DFT results

| Crystal | Space group | System | Functional | Remark | Result |
|---|---|---|---|---|---|
| Ag_6 cluster on a 1T-SnS2 monolayer | - | putative global minimum, unreacted with the surface | r²SCAN+rVV10 | this method missed its lab check | per-atom dissociation energy of the supported cluster into isolated adatoms 0.35 eV; reaction energy for cluster(N) → cluster(N−1) + isolated adatom, all adsorbed 0.59 eV; formation energy per atom with respect to bulk metal 1.06 eV; average binding energy per atom of the supported cluster, free-atom reference (positive = bound) 2.11 eV; E_frag (4 + 2 atoms, fragments adsorbed) 1.26 eV; E_frag (3 + 3 atoms, fragments adsorbed) 0.92 eV |
| pristine MgO(100) surface | - | reaction MgCl2* + en(g) → MgCl2(en)* (en = ethylenediamine) at a top Mg atom (originally bonded to 5 O), periodic surface cell, 1.41 nm² in area | rev-vdW-DF2//r²SCAN+rVV10 | not checked against measurements; a state may be metastable | reaction energy ΔE for taking up the ligand -1.40 eV |
| 3C-SiC | - | point defect Cu_Si, 3C polytype, charge +1, spin 1, about C3v symmetry, nucleus: Si with 4 C at 1.87 to 1.89 Å, 3.11 Å from the atom with the most spin, mean of 6 alike | HSE06 hybrid DFT | the isotropic part lacks core polarization | smallest-magnitude principal value of the ²⁹Si hyperfine tensor 5.76 MHz; ²⁹Si principal hyperfine coupling constant (intermediate in magnitude) 7.71 MHz; largest-magnitude principal value of the ²⁹Si hyperfine tensor 8.19 MHz |
| Ge(110) surface with all other surface sites capped by H | - | reaction Si2Cl6(g) → Si2Cl5* + Cl* (dissociative adsorption) at two bonded surface atoms (bare Ge and bare Ge), slab model with a 1.36 nm² lateral cell | rev-vdW-DF2//r²SCAN+rVV10 | not checked against measurements | pre-reaction adsorption energy, negative when bound -0.42 eV; reaction energy relative to the separated reactants -1.13 eV |
| NiSi (nickel silicide) | Pnma, #62 | Ir diffusion via vacancies, starting pair Ir_Si–V_Si, lowest pair with Ir at Ni's site, cell axes with b < a < c, elemental or spontaneous-vacancy rich limits, no competing compounds | PBEsol on r²SCAN geometries | the same calculation in r2SCAN missed its lab check; diffusion in real samples may be far faster | activation energy of diffusion with equilibrium vacancies, Ni-rich 1.57 eV; activation energy of diffusion with equilibrium vacancies, Si-rich 2.76 eV |
| Si–C bond cleavage in the SiC or SiCO cluster model Si(OH)2F-CH2SiH3 by NH2O⁻ in aqueous solution | - | extra explicit waters: 3, etchant: 1 M, mechanism: associative | ωB97M-V/SMD//B3LYP-D4 | this method missed its lab check | ΔE_elec of the product complex vs. separated reactants -178.4 kJ/mol |
| ordered GeSe0.75S0.25 | P-1, #2 | point defect W_i, ordered alloy, under the most favorable growth conditions for the defect, Δμ_W = -1.54 eV relative to the elemental phase | r²SCAN+rVV10 with HSE06 band edges | a lower state may be missing; not checked against measurements | energy of formation for net charge -2 with the electron chemical potential at the VBM 6.79 eV; energy of formation for net charge -3 with the electron chemical potential at the VBM 8.09 eV; energy of formation for net charge -4 with the electron chemical potential at the VBM 9.48 eV; defect formation energy E^f for a mid-gap Fermi level 4.77 eV |
| Mg/Mo co-substituted GaN in the layered hexagonal phase, kept flat, with cation-site fractions of 6.25% and 2.08%, respectively | - | no applied stress, one SQS realization with cell contents Ga44Mg3MoN48 | r²SCAN+rVV10 | not checked against measurements | cell parameter a 3.321 angstrom; lattice constant c 4.671 angstrom |